DFT results

PBEsol (partly with r²SCAN force constants) + T-matrix and Boltzmann transport predicts that substitutional tellurium on the antimony site (Te_Sb) in zinc-blende aluminum antimonide (charge +1, no free-carrier scattering, 1e20 defects/cm³) (remark: the same calculation in r2SCAN missed its lab check on dopants that give free carriers; the defect's scattering is probably a little low) has a mode-averaged phonon-defect scattering rate at ν = 0.5 THz of 0.0024 ns⁻¹, a mode-averaged phonon-defect scattering rate at ν = 1 THz of 0.057 ns⁻¹, a mode-averaged phonon-defect scattering rate at ν = 1.5 THz of 1.5 ns⁻¹, a mode-averaged phonon-defect scattering rate at ν = 2 THz of 6.7 ns⁻¹ and a mode-averaged phonon-defect scattering rate at ν = 3 THz of 3.1 ns⁻¹.

PBEsol (partly with r²SCAN force constants) + T-matrix and Boltzmann transport gives Mg on Si's site in zinc-blende GeSi (F-43m) (ordered model, charge -2, no free-carrier scattering, 1e20 defects/cm³) (remark: the same calculation in r2SCAN missed its lab check on dopants that give free carriers; the change in the bonds probably reaches beyond the atoms calculated; the real, disordered material conducts heat much less well) a mode-averaged phonon-defect scattering rate at ν = 0.5 THz of 0.050 ns⁻¹, a mode-averaged phonon-defect scattering rate at ν = 1 THz of 0.96 ns⁻¹, a mode-averaged phonon-defect scattering rate at ν = 1.5 THz of 9.7 ns⁻¹, a mode-averaged phonon-defect scattering rate at ν = 2 THz of 190 ns⁻¹, a mode-averaged phonon-defect scattering rate at ν = 3 THz of 91 ns⁻¹ and a mode-averaged phonon-defect scattering rate at ν = 4 THz of 72 ns⁻¹.